Calculated properties

When monoclinic BPdPt [P2/m, #10] is calculated with HISS, the density of states within about 0.4 eV of the Fermi level is 0.189 states/eV per atom.

When tetragonal BiPd12SbY2 [I4/mmm, #139] is calculated with LDA, the density of states within about 0.4 eV of the Fermi level is 0.445 states/eV per atom.

When Ca2VRh3 [R-3m] is calculated with N12, the density of states within about 0.4 eV of the Fermi level is 0.776 states/eV per atom.

We ran BLYP on hexagonal GaN2Ti3 [P63/mmc, #194] (at 10 GPa) and found that its density of states within about 0.4 eV of the Fermi level is 0.482 states/eV per atom.

We ran PBEsol on cubic Al3Co4GaHg4Rh4 [P-43m, #215] (at 3 GPa) (remark: doubtful: the average over energy may be far from the value at the Fermi level itself, and can even change the other way) and found that its density of states within about 0.4 eV of the Fermi level is 0.857 states/eV per atom.

We ran PBEsol on hexagonal Co6Ge6V [P6/mmm, #191] (on the lattice of HfCo6Ge6) and found that its density of states within about 0.4 eV of the Fermi level is 0.890 states/eV per atom, its spin polarisation near the Fermi level is 5.55 % and its largest spin moment on one atom is 0.944 μB.

When monoclinic CuS4W [P2/c, #13] is calculated with r2SCAN, the density of states within about 0.4 eV of the Fermi level is 0.476 states/eV per atom.

We ran HSE12 on tetragonal Co12NbTaTi2 [P4/mmm, #123] and found that its density of states within about 0.4 eV of the Fermi level is 0.189 states/eV per atom.